DFT results

Formula	Space group	Case	Functional	Remark	Result
niobium monoarsenide (NbAs)	I4_1md	free-standing 1.13 nm thick (112) film, 10-atomic-layer slab, asymmetric termination, ordered F adsorption on the Nb-terminated top side at a coverage of 3.2 × 10¹⁴ atoms/cm²	PBEsol on rescaled r2SCAN geometries	this method missed its lab check on elements' work functions	(Φ_top + Φ_bottom)/2 4.43 eV
trisilicon tetranitride (Si3N4)	P31c	α-Si3N4-type, (0001)[11-20] shear, other stresses relaxed	r²SCAN	the indices depend on the axes' setting, which may be turned 180° about c from the usual one	volumetric strain at a shear strain of 38.5% -0.2 %